crystal, symmetry, system, method, work function φ [eV]
IrZrBa, "P4/nmm, tetragonal", "(100) surface, slab thickness = 11.7 Å", HSE06, 2.7